First-principles data

formula; symmetry; system; theory; remark; result
AgCo3Cu3; I4mm, No. 107; -; PBEsol; -; magnetic moment 0.68 μ_B/atom
Al4BN4Sb; R3m; -; rSCAN; -; electronic density of states near the Fermi level (within about 0.2 eV) 0.098 states/eV per atom
CIn2S; I-42d, No. 122; -; r²SCAN; -; "photon energy at which the absorption coefficient reaches 10 μm⁻¹ 2.544 eV; R at 589 nm 25.91 %; 589 nm refractive index 3.041; extinction coefficient at 589 nm 0.295; 193 nm refractive index 1.880; extinction coefficient at 193 nm 2.024"
GePb4Sn; P-3m1, No. 164; under 3 GPa pressure; r²SCAN; -; relative volume change -7.007 %
C2CsPdRb; P3m1, No. 156; -; LDA; -; ΔE_f 0.06 eV atom⁻¹
Ca6Si2NF; Fm-3m; -; PET-MAD-S 1.6 (machine-learned potential); without LO-TO splitting; highest-frequency Γ mode without LO–TO splitting 477 cm⁻¹
Al7AsSb6; I-4m2, No. 119; -; PBEsol; -; directionally averaged hole effective mass (harmonic mean) 0.184 m_e
CdHgSSe; P222_1, No. 17; -; Stillinger-Weber (force field); -; atomic volume 26.4 A^3/atom
Cr3N4Nb4W; Amm2, No. 38; ε_[100] = -0.5%, uniaxial; r²SCAN; -; "unit cell dimension a 3.019 Å; cell length b 6.071 Å; unit-cell parameter c 14.96 Å; D_calc 9.294 g cm⁻³; mean nearest-neighbour (NN) spacing 2.094 Å; shortest N–neighbor distance in the first coordination shell 2.031 Å"
Ru7Ti2; Fmmm, No. 69; +1.5% uniaxial deformation along [001], cell otherwise fixed; r²SCAN+SOC; -; electronic density of states near the Fermi level (within about 0.2 eV) 1.223 states/eV per atom
Pt3Sc2Zn3Zr; Amm2, No. 38; -; r²SCAN+D3(BJ); -; ΔE_f -0.95 eV atom⁻¹
Fe5Ir; Cmmm; -; PBEsol; -; atomic volume 11.8 A^3/atom
AgCu3; C2/m, No. 12; +2.4% (001) biaxial strain; r²SCAN; -; atomic volume 13.2 A^3/atom
SiV; Fm-3m, No. 225; -; HSE06; doubtful: it includes the strain energy of another functional's geometry; energy relative to the P213 phase 500.2 meV per atom
Fe7InAl4; P-3m1; -; HSE06; -; computed bandgap energy 0.00 eV
AsGeNiZr; P4/nmm, No. 129; -; PBEsol+DMFT; -; "largest paramagnetic-state d-shell local moment at long times 0.137 μ_B; largest unscreened (instantaneous) d-shell local moment 0.979 μ_B; quasiparticle mass renormalisation 1.242"
fcc tantalum metal; -; -; r²SCAN; -; "electronic density of states near the Fermi level (within about 0.2 eV) 1.107 states/eV per atom; average band velocity magnitude at E_F 5.854 10⁵ m/s"
Ag4Co; Ibam, No. 72; ε_[100] = +0.75%, uniaxial; PET-OMat-S (machine-learned potential); -; atomic volume 16.9 A^3/atom
Co2Cu2Pd; C2/m, No. 12; uud state; LDA; -; magnetic moment 0.25 μ_B/atom
MoNb2Se8W; Pm, No. 6; -1% (001) biaxial strain; rSCAN; -; computed bandgap energy 0.00 eV
HgPb3Sn2Te6; C2/m, No. 12; -; r²SCAN; -; Debye temperature (elastic) 157.7 K
AuI4Tl; C2/m, No. 12; under 0.5 GPa pressure; HSE06; -; computed bandgap energy 1.12 eV
Mg2MnS6Y2; C2/m, No. 12; -; r²SCAN; -; atomic volume 21.2 A^3/atom
YLuPt2In4; Amm2; -; MACE-MPA-0 (machine-learned potential); -; bulk modulus B 87 GPa